Task: estimate the r2SCAN+rVV10 result for the (010) surface of Mg4Te3S in Pmn21 (ending in Mg2Te2 over MgS).
Answer: E − E$_{VBM}$ of occupied surface states 0.43 eV and mean of the two principal surface stresses (tension positive) 0.3 N/m

Q: What does r2SCAN give for a (101)-oriented tetragonal Pd$_3$Pt$_2$Ag surface in P4/mmm (terminated by PdPt over PdAg)?
A: The workfunction is 4.9 eV.

Task: estimate the r2SCAN result for a (111)-oriented cubic Pd$_2$TiIn surface in Fm$\bar{3}$m (terminated by Ti over Pd).
Answer: workfunction 3.5 eV

Q: What does HSE06 give for the (10-1) surface of Sn2Se3S in P-1 (ending in Se (out of Sn2Se3) over S, Sn2Se2 (out of Sn2Se3) and Sn2Se3, from the bulk band edges)?
A: The E$_{vac}$ − E$_{VBM}$ is 6.9 eV.

Task: estimate the HSE06 result for Pd on Si's site in diamond cubic Si in Fd-3m (remark: another spin is within 0.1 eV).
Answer: spin magnetic moment in the 0 charge state 0 μB and spin magnetic moment in the -1 charge state 3 μB

Task: estimate the r2SCAN result for a (010)-oriented orthorhombic Zr$_3$NiPt$_2$ZnAl$_2$ surface in Amm2 (terminated by Zr over Pt).
Answer: change in distance of the outermost Zr atoms from the slab midplane on relaxation -0.21 Å

Q: What does r2SCAN give for a (111)-oriented cubic Hf$_4$N surface in Pm$\bar{3}$m (terminated by half a plane of N over 4 Hf)?
A: The change in distance of the outermost N atoms from the slab midplane on relaxation is -1.07 Å.

Q: What does r2SCAN give for a (100)-oriented orthorhombic TiP$_2$S$_6$ surface in Fdd2 (terminated by half a plane of S over S, P, 2 S, Ti, half a plane of S and S)?
A: The mean of the two principal surface stresses (tension positive) is -0.1 N/m.